{"formula": "Os_1 on monolayer MoSe2", "xc": "r2SCAN+rVV10", "remark": "this method missed its lab check on metal adatoms; the adatom is metastable, as it's lower once it enters or rearranges the surface", "E_ads (vs. isolated atom, negative = bound) [eV]": -2.495}
{"formula": "a single Au adatom on Ti(0001) under 1.5% of biaxial compression", "xc": "RPBE", "remark": "the same calculation in r2SCAN+rVV10 missed its lab check on metal adatoms", "E_ads (vs. isolated atom, negative = bound) [eV]": -3.645}
{"formula": "a single Sn adatom on bare InAs(110)", "xc": "rev-vdW-DF2", "remark": "the same calculation in r2SCAN+rVV10 missed its lab check on metal adatoms; the adatom is metastable, as it's lower once it enters or rearranges the surface", "E_ads (vs. isolated atom, negative = bound) [eV]": -2.578}
{"formula": "isolated Na adatom on H-terminated Ge(100)-(2×1) (one H per dimer atom)", "xc": "r2SCAN+rVV10", "remark": "this method missed its lab check on metal adatoms; it lies within the top layers, so is no ordinary adatom; may depend on the cell and k-mesh", "E_ads (vs. isolated atom, negative = bound) [eV]": -1.095}
{"formula": "In_1 on monolayer MoTe2", "xc": "r2SCAN+rVV10", "remark": "this method missed its lab check on metal adatoms", "E_ads (vs. isolated atom, negative = bound) [eV]": -1.314}
{"formula": "lone Ni ad-atom on Au(100)", "xc": "GGA-PBEsol", "remark": "the same calculation in r2SCAN+rVV10 missed its lab check on metal adatoms", "E_ads (vs. isolated atom, negative = bound) [eV]": -4.232}
{"formula": "a single Sb adatom on bare AlN(10-10)", "xc": "GGA-PBEsol", "remark": "not checked against measurements", "E_ads (vs. isolated atom, negative = bound) [eV]": -2.432}
{"formula": "lone Rh ad-atom on Nb(110)", "xc": "r2SCAN+rVV10", "remark": "this method missed its lab check on metal adatoms", "E_ads (vs. isolated atom, negative = bound) [eV]": -6.162}
{"formula": "isolated Pt adatom on fully H-terminated diamond(111), one H per top C atom", "xc": "r2SCAN+rVV10", "remark": "this method missed its lab check on metal adatoms; it has partly or wholly broken a bond of the surface", "E_ads (vs. isolated atom, negative = bound) [eV]": -2.721}
{"formula": "W/Mo(2 ML)/Ta(110) (single adatom, pseudomorphic film)", "xc": "GGA-PBEsol", "remark": "the same calculation in r2SCAN+rVV10 missed its lab check on metal adatoms; the added element's arrangement is assumed", "E_ads (vs. isolated atom, negative = bound) [eV]": -7.231}
{"formula": "Mn/TiC(100) (single adatom, bare surface)", "xc": "RPBE", "remark": "the same calculation in r2SCAN+rVV10 missed its lab check on metal adatoms; functionals disagree on its spin", "E_ads (vs. isolated atom, negative = bound) [eV]": -1.556}
{"formula": "lone P ad-atom on Pd(111)", "xc": "RPBE", "remark": "not checked against measurements; the slab's magnetism may be an artefact", "E_ads (vs. isolated atom, negative = bound) [eV]": -4.910}